Computed values

| Formula | Space group | experiment | Theory | Remark | Result |
|---|---|---|---|---|---|
| triclinic Cu<sub>2</sub>Mo<sub>4</sub>O<sub>13</sub> | P-1 | - | hybrid DFT (HSE06) | - | theoretical energy band gap 1.64 eV |
| α-silicon nitride(3-1-21) slab | - | Si3N4 (phase not stated): mean surface energy = 1.8 J/m² (clean powder surface) | DFT (r2SCAN) | may be polar | specific surface energy 3.01 J/m2 |
| Ti2V2WCd3 | P4/mmm | - | DFT (r2SCAN) | - | mass density 8.66 g/cm³; decomposition energy (negative if stable) 42 meV atom⁻¹; cohesive energy of the solid 3.75 eV per atom; DOS at E<sub>F</sub> 0.71 per eV per atom |
| BaCu3MnN3 | P-6m2 | - | DFT (r2SCAN) | - | mass density 5.96 g/cm³; decomposition energy (negative if stable) 306 meV atom⁻¹; cohesive energy of the solid 4.02 eV per atom; DOS at E<sub>F</sub> 0.15 per eV per atom |
| rhombohedral CoAlO<sub>3</sub> | R32 | - | DFT (r2SCAN) | - | net magnetization 0.00 Bohr magnetons per atom |
| tetragonal TiNbAl<sub>2</sub> | I4/mmm | - | DFT (PBEsol) | - | enthalpy of formation -0.38 eV per atom |
| tetragonal FrIr<sub>2</sub>B<sub>2</sub> | I4/mmm | - | r2SCAN+rVV10 | - | net magnetization 0.00 Bohr magnetons per atom |
| tetragonal CdS<sub>2</sub> | P-42<sub>1</sub>m | - | r2SCAN+rVV10 | - | enthalpy of formation -0.41 eV per atom |
| hexagonal Ti<sub>2</sub>TaNbC<sub>4</sub> | P6<sub>3</sub>mc | - | DFT (r2SCAN) | - | cell volume per atom 10.8 Å³/atom |
| orthorhombic Sc<sub>3</sub>Ru<sub>2</sub>GaGe<sub>2</sub> | Cmcm | - | DFT (r2SCAN) | - | net magnetization 0.00 Bohr magnetons per atom |
| hexagonal TiNi<sub>6</sub>Pt<sub>4</sub>ZnAl<sub>8</sub> | P-6m2 | - | DFT (r2SCAN) | - | cell volume per atom 13.3 Å³/atom |
| cubic lithium hexafluorogallate | Ia-3 | - | r2SCAN+rVV10 | - | theoretical energy band gap 7.53 eV |
| CsPd4Te2 | Cmmm | - | DFT (r2SCAN) | - | cell volume per atom 25.4 Å³/atom |
| tetragonal TaPd<sub>9</sub>In<sub>2</sub>(001) slab | P4/mmm | - | DFT (r2SCAN) | - | specific surface energy 1.38 J/m2 |
| rhombohedral Sr<sub>16</sub>CuHf<sub>15</sub>O<sub>45</sub>F<sub>3</sub> | R3 | - | DFT (r2SCAN) | - | enthalpy of formation -3.59 eV per atom |
| cubic magnesium polonide | F-43m | - | hybrid DFT (HSE06) | - | theoretical smallest direct band-gap energy E<sub>g</sub>,dir 1.88 eV; theoretical energy gap including spin-orbit interaction 1.07 eV |
| Li16Ca8Si7O28(O2)2 | I-42m | - | hybrid DFT (HSE06) | - | theoretical energy band gap 5.23 eV |
| monoclinic Ti<sub>2</sub>TaAu<sub>2</sub>B<sub>4</sub> | P2<sub>1</sub>/m | - | DFT (r2SCAN) | - | cell volume per atom 11.7 Å³/atom |
| cubic Fe<sub>2</sub>CoRu | Fm-3m | - | OFR2 | - | maximum magnetic moment on an individual atom 2.99 Bohr magnetons; saturation magnetisation μ_0M_s 2.10 T; magnitude of the spin polarisation P at the Fermi energy 15 %; magnetic energy difference ΔE = E<sub>other</sub> − E<sub>FM</sub> (lowest-energy other order) 74 meV per magnetic atom |
| monoclinic TiNb<sub>4</sub>S<sub>4</sub>(001) slab | C2/m | - | PET-MAD, on structures that it relaxed and DFT didn't | on (001), next to Ti | MLIP activation barrier E<sub>a</sub> for H<sub>2</sub> dissociation from the gas phase at MLIP-optimized geometries 0.21 eV; ΔE‡(H<sub>2</sub>* dissociation, MLIP//MLIP) 0.37 eV; MLIP transition-state energy for H<sub>2</sub> dissociation on MLIP-relaxed structures 0.21 eV; E<sub>ads</sub>(dissociated H<sub>2</sub>, adjacent fragments, MLIP//MLIP) -0.10 eV |
| tetragonal bismuth oxytelluride(103) slab | I4/mmm | - | r2SCAN+D4 | - | specific surface energy 0.57 J/m2 |
| monoclinic Li<sub>8</sub>Th<sub>3</sub>ZrTe<sub>12</sub>(001) slab | P2 | - | DFT (r2SCAN) | may be polar | specific surface energy 0.65 J/m2 |
| tetragonal cerium niobate | - | - | r2SCAN+U | the magnetic order is undecided | maximum magnetic moment on an individual atom 0.95 Bohr magnetons; saturation magnetisation μ_0M_s 0.14 T; magnetic energy difference ΔE = E<sub>other</sub> − E<sub>FM</sub> (lowest-energy other order) 0.0 meV per magnetic atom |
| cubic PaAl<sub>3</sub>(111) slab | Pm-3m | - | DFT (r2SCAN) | - | specific surface energy 1.42 J/m2 |